DFT results

At the DFT-PBEsol level, Mg2InPO2 (space group I4/mmm) shows a lattice parameter a of 3.864 Å, a c lattice constant of 11.58 Å, a volumetric mass density of 4.350 g/cm^3 and a mean NN distance of 2.185 Å. According to DFT (LDA), LiGaO2 (space group P4/mmm) (+0.8% uniaxial strain along [001]) has a lattice parameter a of 2.905 Å, a c lattice constant of 3.800 Å, a volumetric mass density of 5.626 g/cm^3, a mean NN distance of 1.900 Å, a minimum first-shell distance around Li of 1.900 Å and a longest Li bond length in the first coordination shell of 2.054 Å. When unstrained LiGaO2 (orthorhombic, class 2mm, Pna21) is measured, the density is 4.19 g/cm³. At the DFT-PBEsol level, TaNb2V3N6 (space group Pm) (-3% uniaxial strain along [010]) shows a lattice parameter a of 5.665 Å, a lattice parameter b of 2.759 Å, a c lattice constant of 7.413 Å, a volumetric mass density of 8.870 g/cm^3, a mean NN distance of 2.089 Å and a minimum first-shell distance around Nb of 2.106 Å. At the PBE+D3(BJ) level, ordered HfS1.75Se0.25 (space group P3m1) shows a lattice parameter a of 7.238 Å, a c lattice constant of 5.827 Å, a volumetric mass density of 6.391 g/cm^3, a mean NN distance of 2.547 Å, a minimum first-shell distance around S of 2.534 Å and a longest S bond length in the first coordination shell of 2.549 Å. According to DFT-PBE, AuCuV2S4 (space group P-6m2) has a lattice parameter a of 3.214 Å, a c lattice constant of 14.90 Å, a volumetric mass density of 6.109 g/cm^3 and a mean NN distance of 2.287 Å. According to DFT-PBEsol, Ni7Ge2Si2 (space group P3m1) has a lattice parameter a of 3.885 Å, a c lattice constant of 9.789 Å, a volumetric mass density of 7.947 g/cm^3 and a mean NN distance of 2.307 Å. According to PBE+U, La3V5SiO14 (space group P1) has a lattice parameter a of 5.266 Å, a lattice parameter b of 8.238 Å and a c lattice constant of 8.265 Å. At the DFT-r2SCAN level, PbCdTe2 (space group R-3m) (+1.2% uniaxial strain along [0001]) shows a lattice parameter a of 4.443 Å, a c lattice constant of 22.11 Å, a volumetric mass density of 7.576 g/cm^3, a mean NN distance of 3.114 Å, a minimum first-shell distance around Te of 3.067 Å and a longest Te bond length in the first coordination shell of 3.255 Å. At the DFT-r2SCAN level, ZrVN2 (space group R-3m) (at 4 GPa) shows a lattice parameter a of 3.105 Å, a c lattice constant of 14.70 Å, a volumetric mass density of 6.907 g/cm^3, a mean NN distance of 2.148 Å, a minimum first-shell distance around V of 2.124 Å and a longest V bond length in the first coordination shell of 2.124 Å. According to DFT-PBEsol, Ga2AlP2As (space group P3m1) (-1% uniaxial strain along [1-100]) has a lattice parameter a of 3.876 Å, a c lattice constant of 9.582 Å, a volumetric mass density of 4.014 g/cm^3, a mean NN distance of 2.369 Å, a minimum first-shell distance around Ga of 2.356 Å and a longest Ga bond length in the first coordination shell of 2.447 Å. According to DFT-PBE, Ga5AlSb6 (space group C222) (-3% biaxial strain in the (001) plane) has a lattice parameter a of 6.033 Å, a lattice parameter b of 18.09 Å, a c lattice constant of 6.376 Å, a volumetric mass density of 5.278 g/cm^3, a mean NN distance of 2.661 Å and a minimum first-shell distance around Al of 2.667 Å. According to DFT-r2SCAN, PbCdSe2 (space group P3m1) has a lattice parameter a of 4.359 Å, a c lattice constant of 8.200 Å, a volumetric mass density of 5.878 g/cm^3 and a mean NN distance of 2.728 Å.